Simulation summary

Task: estimate the HSEsol result for triclinic Ru3Pt3Ag4Cu4 (space group No. 2) (remark: doubtful: it includes the strain energy of another functional's geometry).
Answer: ΔH_mix relative to Pt3Ag2Cu2 (C2/m) and Ru3Ag2Cu2 (C2/m) 5.610 meV per atom